{"compound": "[Ti(C6H4NO2)(OH)3(H2O)] in aqueous solution", "system": "distorted octahedral, singlet, ligand bound by 1 carboxyl O and 1 ring N; ligand, in any protonation state: picolinate", "method": "B3LYP-D4/C-PCM with no outer waters", "highest harmonic wavenumber [cm-1]": 3830}
{"compound": "Si2N2O", "space_group": "Cmc21", "system": "Ge on Si's site, charge -1, spin 1/2, about C1 symmetry, nucleus: Si with 1 O at 1.61 Å and 3 N at 1.73 to 1.75 Å, 2.99 Å from the atom with the most spin", "method": "PBEsol on HSE06 geometries", "remark": "this charge is never the stable one; the isotropic part lacks core polarization", "isotropic ²⁹Si hyperfine coupling a [MHz]": 9.07, "axial ²⁹Si hyperfine coupling b (A∥ = a + 2b) [MHz]": -1.05}
{"compound": "S substituting for Al at the coincidence interface of Al3Sc(111) with two sheets of graphene", "system": "one solute atom per 0.87 nm², matched at 3:16 surface cells, rotated by 30°, graphene strained by 1.8% and 1.8%", "method": "r2SCAN+rVV10", "remark": "not checked against measurements; an idealized interface, with no sites tried inside the graphene", "segregation energy from a substitutional site in bulk Al3Sc (negative if bound) (most stable site) [eV]": -1.84}
{"compound": "β-Si3N4(0001) with a mixed termination of 6.0 NH2 nm⁻² and 6.0 NH nm⁻²", "system": "etch step (*N)2GeF2 + HF(g) + H2O(g) → (*N)GeF3···*NH + H2O(g) (HF adding across the Ge-N back bond, with H2O as the proton's relay; once the site has reacted with 1 HF; Ge in place of the reacting Si atom; the site also has a dative bond to *NH2), 1.50 nm² slab model", "method": "HSE06-D3(BJ)//r2SCAN+rVV10", "remark": "r2SCAN+rVV10 missed its lab check on barriers", "transition-state energy (relative to the separated reactants) [eV]": -0.32, "reverse barrier (from the adsorbed products) [eV]": 0.64}
{"compound": "bare amorphous InGaZnO4", "system": "C atom (bonded to H, O and 2 C) of intact adsorbed iPrOH, coverage 0.86 per nm²", "method": "r2SCAN ΔSCF on r2SCAN+rVV10 geometries", "remark": "not checked against measurements; one small patch, and a learned potential made the glass", "core-level C 1s binding-energy shift (relative to C bonded to H, O and 2 C in gaseous iPrOH) [eV]": 0.36, "initial-state part of the C 1s shift (relative to C bonded to H, O and 2 C in gaseous iPrOH) [eV]": 1.52, "final-state (screening) part of the C 1s shift (relative to C bonded to H, O and 2 C in gaseous iPrOH) [eV]": -1.16}
{"compound": "corundum (Al2O3)", "system": "aluminum-site gallium (GaAl), charge +1, spin 1/2, about C1 symmetry, nucleus: Al with 6 O at 1.83 to 2.03 Å, 2.03 Å from the atom with the most spin", "method": "DD-PBE0 on HSE06 geometries", "remark": "the isotropic part lacks core polarization", "isotropic ²⁷Al hyperfine coupling a [MHz]": -8.19, "axial ²⁷Al hyperfine coupling b (A∥ = a + 2b) [MHz]": 0.78}
{"compound": "electron-induced cleavage of a free InCl(NH2)2 molecule into neutral InCl(NH2), the NH2⁺ fragment ion and 2 outgoing electrons", "method": "r2SCAN-D4//ωB97X-D3(BJ)", "remark": "not checked against measurements", "thermochemical threshold energy at 0 K [eV]": 13.81}
{"compound": "zinc-blende Si0.5Ge0.5", "space_group": "F-43m", "system": "silicon-site boron paired with a vacancy on the silicon sublattice (BSi–VSi), an ordered alloy, charge 0, spin 1/2, about Cs symmetry, nucleus: Si with 4 Ge at 2.41 Å, 6.1 Å from the atom with the most spin", "method": "PBEsol on HSE06 geometries", "net spin on the atom (in its Voronoi cell) [electrons]": 0.014}
{"compound": "Cl-terminated Si(100)-(2×1), one Cl per dimer atom", "system": "etch step (*Si)GeCl3 + Cl(g) → *Si• + GeCl4(g) (Cl• breaking the last Ge-Si back bond, from the Ge side; once the site has reacted with 2 Cl2; Ge in place of the reacting Si atom), A = 1.18 nm² per surface cell", "method": "transition-state theory on HSE06-D3(BJ)//r2SCAN+rVV10 with a ωB97M-V cluster correction", "remark": "r2SCAN+rVV10 missed its lab check on barriers; a lower path may exist; includes the strain of a crowded layer; semilocal DFT tends to lower or remove radicals' barriers", "log10 of the rate constant of crossing the barrier in s⁻¹ (from the adsorbed state, 25 °C)": 2.6, "log10 of the rate constant of crossing the barrier in s⁻¹ (from the adsorbed state, 250 °C)": 6.8}
{"compound": "fcc Ir(001)/Ir(001) interface with 3.4 × 10¹⁴ O atoms/cm² between the two sides", "system": "stacking from bottom to top, close-packed rows parallel", "method": "r2SCAN", "remark": "this method missed its lab check; an idealized interface; the parted faces rebuild", "work of separation (at the weakest cut) [J/m²]": 4.77}
{"compound": "gas-phase reaction WCl5(OMe) → WCl5 + OMe", "method": "PBE0-D3(BJ)", "W-O distance to the leaving ligand in the reactant [Å]": 1.814, "total Wiberg-Mayer bond order to the leaving ligand": 1.13, "relaxed force constant of the bond that breaks [N/m]": 467, "Bader charge on the leaving ligand in the reactant [e]": -0.34, "electronic dissociation energy to unrelaxed fragments [kJ/mol]": 389}
{"compound": "pair of neutral Ca and Mn atoms in vacuum", "system": "most stable electronic state found, E = 0 for the dissociated atoms", "method": "scalar-relativistic ωB97M-V", "remark": "not checked against measurements", "interaction energy (0.2 Å apart) [eV]": 9480.6, "interaction energy (0.25 Å apart) [eV]": 5916.6, "interaction energy (0.3 Å apart) [eV]": 3839.4, "interaction energy (0.35 Å apart) [eV]": 2571.8, "interaction energy (0.4 Å apart) [eV]": 1789.0, "interaction energy (0.45 Å apart) [eV]": 1292.8}
{"compound": "gas-phase release of a singly charged oxygen cation from ReO2Cl3⁺ to form ReOCl3", "method": "ωB97M-V//ωB97X-D3(BJ)", "remark": "not checked against measurements", "dissociation energy at 0 K [eV]": 7.55}
{"compound": "hexafluoroacetylacetone (enol) adsorbed on fluorinated wurtzite ZnO(10-10), with 11.9 F per nm²", "system": "coverage 0.75 per nm², reacted: split into C5HO2F6 (on Zn) and H (on O), 1 O-H bond opened", "method": "rev-vdW-DF2//r2SCAN+rVV10", "remark": "not checked against measurements; the surface is metastable, as it has a lower form; other products may be lower", "reactive adsorption energy from the gas (negative if exothermic) [eV]": -0.72}
{"compound": "bare CoSi2(111), ending in a Si-Co-Si trilayer", "system": "C atom (bonded to 2 H, N and C; one of 4 alike) of intact adsorbed SiH2(NEt2)2, coverage 0.91 per nm²", "method": "RPBE ΔSCF on r2SCAN+rVV10 geometries", "remark": "not checked against measurements; partly dissociated, with a bond stretched by over 18%; at best metastable, as a reacted form is lower", "core-level C 1s binding-energy shift (relative to C bonded to 2 H, N and C in gaseous SiH2(NEt2)2, after adding the adsorbate-free surface's work function) [eV]": -0.64}
{"compound": "gaseous Zn(tBu)", "system": "name: (tert-butyl)zinc", "method": "binary-encounter-Bethe (BEB) theory on Hartree-Fock orbitals with an ωB97M-V threshold", "remark": "not checked against measurements", "electron-impact ionization rate coefficient (Maxwellian electrons, kT = 2 eV) [m³/s]": 1.1e-15, "electron-impact ionization rate coefficient (Maxwellian electrons, kT = 3 eV) [m³/s]": 5.3e-15, "electron-impact ionization rate coefficient (Maxwellian electrons, kT = 5 eV) [m³/s]": 2.5e-14, "electron-impact ionization rate coefficient (Maxwellian electrons, kT = 10 eV) [m³/s]": 1.1e-13}
{"compound": "Cu", "space_group": "Fm-3m", "system": "[111] tensile test under a steady hydrostatic tensile preload of 2 GPa, otherwise free to deform, stress and strain zeroed after preloading", "method": "PBEsol", "remark": "past the first instability in r2SCAN", "true tensile stress (at 27.5% tensile strain) [GPa]": 23.1}
{"compound": "gas-phase reaction Cu(hfac)(thf) → Cu(hfac) + THF", "system": "hfac: hexafluoroacetylacetonato, thf: tetrahydrofuran", "method": "a collision-limit estimate on ωB97M(2)//PBE0-D3(BJ)", "remark": "not checked against measurements", "log10 of an upper bound on the high-pressure rate constant in s⁻¹ (200 °C)": 5.3, "log10 of an upper bound on the high-pressure rate constant in s⁻¹ (300 °C)": 7.5, "log10 of an upper bound on the high-pressure rate constant in s⁻¹ (400 °C)": 9.1}
{"compound": "surface step cyclo[C(CH2CH3)(SiH3)CHCHCHCH]* → cyclo[C(CH2CH3)(SiH2)CHCHCHCH]* + H* on the Ni-terminated δ-Ni2Si(100) surface, axes b < a < c", "method": "optB88-vdW//rev-vdW-DF2", "remark": "the same calculation in rev-vdW-DF2 missed its lab check; it probably has a faster way to split", "activation barrier from the adsorbed reactant [eV]": 0.03, "energy of the transition state relative to the gas-phase reactant [eV]": -2.84}
{"compound": "an adlayer of CO on Co(0001)", "system": "0.85 nm² cell", "method": "optB88-vdW//rev-vdW-DF2", "remark": "not checked against measurements", "mean adsorption energy per adsorbate (negative if bound) (14.1 per nm²) [eV]": -1.45}
{"compound": "Ru(0001) (clean surface)", "system": "C atom (in C6H5CoO; bonded to H, 2 C and Co; one of 5 alike) of reacted CoCp(CO)2 (split into C6H5CoO (on Ru) and CO (on Ru)), adsorbed at a surface density of 0.99 × 10¹⁴ per cm²", "method": "r2SCAN+rVV10", "remark": "other products may be lower", "bond length C-H [Å]": 1.08, "shortest bond length C-C [Å]": 1.42, "longest bond length C-C [Å]": 1.43, "bond length C-Co [Å]": 2.08, "height above the adsorbate-free surface's top heavy atom [Å]": 3.4}
{"compound": "low quartz (SiO2)", "system": "silicon-site copper (CuSi), charge -2, spin 1/2, about C2 symmetry, nucleus: Cu with 4 O at 1.87 to 1.93 Å, part of the defect and with the most spin", "method": "r2SCAN on HSE06 geometries", "remark": "transition-metal guests' couplings missed their lab check; much of the isotropic part may be the PAW potential's error; the orbital term is left out, and may be large", "isotropic ⁶³Cu hyperfine coupling a [MHz]": -191}
{"compound": "Nb4CoP", "space_group": "P4/mcc", "system": "at the r2SCAN equilibrium geometry", "method": "r2SCAN with spin–orbit coupling + Boltzmann transport with a constant relaxation time", "remark": "the same calculation in r2SCAN missed its lab check on Hall coefficients for a constant mean free path; the mean Hall coefficient's sign depends on the scattering that is assumed", "ordinary weak-field Hall coefficient at 295 K (negative if electron-like) (field along a) [×10⁻¹⁰ m³/C]": -8.19, "ordinary weak-field Hall coefficient at 295 K (negative if electron-like) (field along c) [×10⁻¹⁰ m³/C]": -1.29, "ordinary weak-field Hall coefficient at 295 K (negative if electron-like) (averaged over directions) [×10⁻¹⁰ m³/C]": -5.89}
{"compound": "C", "space_group": "Fd-3m", "system": "interstitial Cl, charge +1, no free-carrier scattering, 1e20 defects/cm³", "method": "r2SCAN + T-matrix and Boltzmann transport", "remark": "this method missed its lab check on dopants that give free carriers", "lattice thermal conductivity at 300 K (free paths limited by boundaries to 20 nm) [W/(m K)]": 57.3, "lattice thermal conductivity at 300 K (free paths limited by boundaries to 100 nm) [W/(m K)]": 137, "lattice thermal conductivity at 300 K (free paths limited by boundaries to 1000 nm) [W/(m K)]": 239}
{"compound": "the gas-phase dissociation MgCl(NH2)⁺ → MgCl⁺ + NH2", "method": "ωB97M-V//ωB97X-D3(BJ)", "remark": "not checked against measurements", "dissociation energy at 0 K [eV]": 2.27}
{"compound": "interstitial H near the interface of GeO2 on Ge(001)", "system": "0.8 Å into the amorphous GeO2 from interface 1, bonded to 1 O at charge +1, bonded to 1 O at charge -1, Fermi level at the VBM of Ge, against H2 molecules", "method": "HISS", "remark": "one site in one model; the H stays a proton, with its electrons on the stack's own atoms; not checked against measurements", "formation energy (charge 0) [eV]": 1.04}
{"compound": "cubic Sc2O3", "system": "scandium-site zirconium (ZrSc), lowest formation energy configuration for each q", "method": "HSE06", "remark": "not checked against measurements", "relaxation volume (charge +1, Fermi level at the valence band top) [Å³]": 1.7, "relaxation volume (charge +1, Fermi level at the conduction band bottom) [Å³]": 3.0, "slope of the formation energy with tensile biaxial strain in the (001) plane (charge +1, Fermi level at the valence band top, minimum over orientations) [meV/%]": -26, "slope of the formation energy with tensile biaxial strain in the (001) plane (charge +1, Fermi level at the valence band top, maximum over orientations) [meV/%]": -19, "slope of the formation energy with tensile strain under uniaxial stress along [110] (charge +1, Fermi level at the valence band top, minimum over orientations) [meV/%]": -10, "slope of the formation energy with tensile strain under uniaxial stress along [110] (charge +1, Fermi level at the valence band top, maximum over orientations) [meV/%]": -7}
{"compound": "CH adsorbed on Al-terminated γ-TiAl(110)", "method": "rev-vdW-DF2", "remark": "this method missed its lab check", "formation energy (against CH4(g) and H2(g)) [eV]": 0.69}
{"compound": "[Zr(C2F3O2)(OH)3(H2O)2] in aqueous solution", "system": "octahedral, singlet, ligand bound by 1 carboxyl O; ligand, in any protonation state: trifluoroacetate", "method": "B3LYP-D4/C-PCM with 12 explicit outer waters", "mean bond length from Zr to the ligand's carboxyl O [Å]": 2.245, "mean bond length from Zr to hydroxide [Å]": 2.016, "mean bond length from Zr to water [Å]": 2.264, "number of hydrogen bonds donated to the outer waters": 6, "number of hydrogen bonds accepted from the outer waters": 6}
{"compound": "ordered Hf0.5Zr0.5O2", "space_group": "Pc", "system": "vacancy on the oxygen sublattice paired with a vacancy on the zirconium sublattice (VO–VZr), polar orthorhombic phase, Hf and Zr in alternate (001) planes, charge -1, spin 1/2, on the O site with 1 Hf and 2 Zr at a mean 2.11 Å, about C1 symmetry, nucleus: Hf with 7 O at 2.04 to 2.26 Å, 2.09 Å from the atom with the most spin", "method": "DD-PBE0 on HSE06 geometries", "remark": "this charge is never the stable one", "net spin on the atom (in its Voronoi cell) [electrons]": -0.013}
{"compound": "gas-phase dissociative ionization e⁻ + RuMe4 → RuMe3 + CH3⁺ + 2 e⁻", "method": "PBE0-D3(BJ)//ωB97X-D3(BJ)", "remark": "not checked against measurements", "thermochemical threshold energy at 0 K [eV]": 12.58}
{"compound": "gas-phase dissociation HfEtCl3⁻ → HfCl3 + C2H5⁻", "method": "ωB97M-V//ωB97X-D3(BJ)", "remark": "not checked against measurements", "dissociation energy at 0 K [eV]": 4.21}